Calculations on orthorhombic Pd4 Si1 Sr1(011) [Pnma] with r²SCAN yield an electron work function of 3.00 eV.